Calculated properties

Ag<sub>2</sub>CuSn in #156
functional: WC
density of states N(E) averaged over approximately E<sub>F</sub> ± 0.2 eV: 0.326 states/eV per atom

ZrNb<sub>2</sub>N<sub>3</sub> in #71, -1% biaxial strain in the (001) plane
functional: PBEsol
density of states N(E) averaged over approximately E<sub>F</sub> ± 0.2 eV: 0.362 states/eV per atom
strain-induced change in total energy: 4.012 meV/atom
average in-plane stress (tensile positive): -5.715 GPa